First-principles data

N3S4Cl (Cmcm)
functional: r2SCAN+D4
net magnetization: 0.00 μB per atom

Hg3ReO6 (P-1)
functional: r2SCAN+rVV10
net magnetization: 0.00 μB per atom

BC2N (R3m)
functional: DFT (r2SCAN)
net magnetization: 0.00 μB per atom

Ta6Cu5Al5Si2 (C2/m)
functional: DFT (PBE)
net magnetization: 0.00 μB per atom

La2CrVO6 (P21/c)
functional: DFT (r2SCAN)
net magnetization: 0.10 μB per atom

RbAgNi2F6 (R32)
functional: DFT (r2SCAN)
net magnetization: 0.00 μB per atom

BaHgO2 (P-6m2)
functional: DFT (r2SCAN)
net magnetization: 0.00 μB per atom

RbNaO (Pnma)
functional: r2SCAN+rVV10
net magnetization: 0.00 μB per atom

Na2MgF4 (Pbam)
functional: DFT (r2SCAN)
net magnetization: 0.00 μB per atom

AgAuTe2 (I-42d)
functional: r2SCAN+rVV10
net magnetization: 0.00 μB per atom

Mg4Ni2SiO8 (I4/mmm)
functional: r2SCAN+U
net magnetization: 0.00 μB per atom

La3CoAl (R3)
functional: DFT (r2SCAN)
net magnetization: 0.00 μB per atom

NaMnCr3S6 (C2)
functional: DFT (r2SCAN)
net magnetization: 1.27 μB per atom

AgBeAlTe3 (Cc)
functional: hybrid DFT (HSE06)
net magnetization: 0.00 μB per atom

KSr3VAs4 (R3m)
functional: DFT (PBE)
net magnetization: 0.00 μB per atom

AgPN2 (I-42d)
functional: HSEsol
net magnetization: 0.00 μB per atom